Au2LaSrP2 [P-3m1]
functional: PBEsol
ρλ figure of merit for basal-plane transport: 23.45 10⁻¹⁶ Ω m²
ρ0 × λ (∥ c): 79.74 10⁻¹⁶ Ω m²
Poisson's ratio (Voigt–Reuss–Hill average): 0.276
longitudinal sound speed in the polycrystalline material: 4.143 km/s
polycrystalline transverse sound velocity: 2.304 km/s
elastic-constant Debye temperature TD: 272.1 K

CdKSb [P63/mmc]
functional: HSE06
computed E_gap: 0.72 eV

Sb2O2S [C2/c]
functional: PBEsol
atomic volume: 18.6 Å3/atom

ClF5 (chlorine(V) fluoride) [Cmc21]
functional: r²SCAN+D3(BJ)
remark: doubtful: two programs disagree under rVV10
computed minimum vertical band gap: 4.102 eV

CsCl-type MgAu, (001)-plane biaxial strain: +1.5%
functional: r2SCAN
crystallographic density Dx: 10.43 g/cc
mean nearest-neighbour distance: 2.840 Å
d_min(Au–first shell): 2.840 Å
maximum distance from Au to its first-shell neighbors: 2.840 Å
(001) out-of-plane strain: -2.282 %

Ag2MgSiSe4 [I-4]
functional: r2SCAN
atomic volume: 25.1 Å3/atom

Mo3Nb2 [R-3m]
functional: PBEsol
single-crystal elastic constant C33: 325.0 GPa
single-crystal elastic constant C44: 114.4 GPa
Poisson's ratio (Voigt–Reuss–Hill average): 0.327
longitudinal sound speed in the polycrystalline material: 6.119 km/s
polycrystalline transverse sound velocity: 3.104 km/s
elastic-constant Debye temperature TD: 410.1 K
expt.: Nb0.4Mo0.6 (alloy, bcc, Im-3m): Debye temperature = 429 K (calorimetric)

Mg4InSn [P4/mmm]
functional: PET-MAD-S 1.6 (machine-learned potential)
formation enthalpy: -0.17 eV per atom

AuNi4Hf [F-43m]
functional: HISS
lowest optical-branch frequency at the BZ center (negative for an imaginary mode): 127.1 1/cm

Pt7Ru [Fm-3m]
functional: revTPSS
mean density of states in a window of roughly ±0.2 eV centred on EF: 1.572 states/eV per atom

K2PtF6 (potassium hexafluoroplatinate) [Fm-3m]
functional: PBEsol
isotropic shear modulus μ (Hill approximation): 9.58 GPa
E_VRH: 24.81 GPa
single-crystal elastic constant C11: 33.54 GPa
single-crystal elastic constant C12: 13.55 GPa
single-crystal elastic constant C44: 9.31 GPa

FeO4 [I-42m], at 6 GPa
functional: HSE06+D3
a-axis lattice constant: 3.928 Å
c lattice constant: 7.455 Å
crystallographic density Dx: 3.461 g/cc

Ba3LaO4 [C2/m], -3% biaxial strain in the (001) plane
functional: HSE06
mean density of states in a window of roughly ±0.2 eV centred on EF: 0.212 states/eV per atom
strain energy: 18.92 meV atom⁻¹
mean biaxial stress (tension positive): -5.368 GPa

Ag10InSn [C2/m], -3% biaxial strain in the (001) plane
functional: r2SCAN
mean biaxial stress (tension positive): -1.899 GPa

ScTe (scandium monotelluride) [P63/mmc], (0001)-plane biaxial strain: +0.8%
functional: PBEsol
lowest optical-branch frequency at the BZ center (negative for an imaginary mode): 77.00 1/cm

NbYSe4 [C2/c], (010)-plane biaxial strain: +1%
functional: r²SCAN+SOC
computed minimum vertical band gap: 0.356 eV